formula & space group & case & functional & remark & result \\
\hline
w-aluminum nitride & - & carbon–yttrium defect pair (C_N–Y_Al), charge 0, spin 1/2, about C3v symmetry, nucleus: Al with 3 N at 1.88 to 1.89 Å and 1 C at 1.94 Å, 1.94 Å from the atom with the most spin, mean of 3 alike & PBEsol on HSE06 geometries & the isotropic part lacks core polarization & isotropic component of the aluminum-27 hyperfine interaction -23.8 MHz; ²⁷Al anisotropic hyperfine constant b (A∥ = a + 2b) 1.21 MHz \\
hafnium (Hf) & P63/mmc & Cr solute & RPBE on r2SCAN geometries & the same calculation in r2SCAN missed its lab check & activation energy for interstitial diffusion at equilibrium, referenced to the most stable site 1.80 eV \\